DFT results

When WNi6Sb [Pmm2] is calculated with r²SCAN, the (ρλ)_max (worst transport axis) is 17.5 ×10⁻¹⁶ Ω m².

We ran r²SCAN on Y$_6$SiP$_2$S$_3$ [C2/m] and found that its (ρλ)_max (worst transport axis) is 24.0 ×10⁻¹⁶ Ω m².

When CuSn [Cmcm] is calculated with r²SCAN, the (ρλ)_max (worst transport axis) is 11.6 ×10⁻¹⁶ Ω m².

When Rh$_6$CuZn$_5$ [Immm] is calculated with r²SCAN, the (ρλ)_max (worst transport axis) is 9.68 ×10⁻¹⁶ Ω m².

We ran r²SCAN on CeNiSn [P6$_3$/mmc] and found that its (ρλ)_max (worst transport axis) is 32.8 ×10⁻¹⁶ Ω m².

We ran r²SCAN on Mg5Pd4Pt [P4/mmm] and found that its (ρλ)_max (worst transport axis) is 18.7 ×10⁻¹⁶ Ω m².

We ran r²SCAN on Ti$_8$Ge$_2$Sb [C2/m] and found that its (ρλ)_max (worst transport axis) is 37.0 ×10⁻¹⁶ Ω m².

We ran r²SCAN on Ti$_3$Ni$_4$Al [P4/mmm] and found that its (ρλ)_max (worst transport axis) is 9.47 ×10⁻¹⁶ Ω m².